{"compound": "zirconium titanium nitride ZrTiN2", "space_group": "Cmmm, No. 65", "system": "Sn incorporated on the Ti sublattice (Sn_Ti) (site 2 of 2), Sn doping level: 25%", "method": "WC", "D(E) averaged from about 0.4 eV below to about 0.4 eV above EF [states/eV per atom]": 0.334}
{"compound": "Heusler LiAg2Sn", "space_group": "Fm-3m", "system": "In substituting for Sn, 1 in 8", "method": "DFT-PBE", "remark": "doubtful: it includes the strain energy of another functional's geometry", "substitutional energy [eV]": -0.02}
{"compound": "LiGaS2 (lithium thiogallate)", "space_group": "I-42d, No. 122", "system": "(110) face, slab thickness = 4.0 Å", "method": "optB88-vdW", "electron affinity χ [eV]": 3.36}
{"compound": "BiSbAsPO8", "space_group": "Pm", "method": "SevenNet-l3i5 (machine-learned potential)", "remark": "doubtful: the cell and its end members may not have kept one structure", "mixing energy relative to BiSbAs2O8 and BiSbP2O8 in the Pm structure [meV per atom]": 9.200}